Simulation summary

| compound | symmetry | system | theory | remark | A_iso(⁹³Nb) [MHz] |
|---|---|---|---|---|---|
| monoclinic zirconia | - | complex formed by zirconium-site niobium and a hydrogen interstitial defect (Nb_Zr–H_i), charge +1, spin 1/2, about C1 symmetry, nucleus: Nb with 7 O at 2.05 to 2.21 Å and 1 H at 2.34 Å, part of the defect and with the most spin | HSE06 | transition-metal guests' couplings missed their lab check; much of the isotropic part may be the PAW potential's error; the PAW potential put a test molecule's isotropic part far off; the orbital term is left out, and may be large | -260 |
| monoclinic hafnium oxide | P2_1/c | complex formed by hafnium-site niobium and a hydrogen interstitial defect (Nb_Hf–H_i), charge +1, spin 1/2, about C1 symmetry, nucleus: Nb with 7 O at 2.05 to 2.20 Å and 1 H at 2.33 Å, part of the defect and with the most spin | r²SCAN on HSE06 geometries | transition-metal guests' couplings missed their lab check; much of the isotropic part may be the PAW potential's error; the PAW potential put a test molecule's isotropic part far off; the orbital term is left out, and may be large; in a test radical the isotropic part was over 25% off the all-electron value | -283 |